First-principles data

r²SCAN+rVV10 run on Zr6O6N2Se2S (P-3m1, #164) finished: total magnetic moment per atom = 0.00 Bohr magnetons per atom
HSE run on Mo8O21 (C2) finished: total magnetic moment per atom = 0.00 Bohr magnetons per atom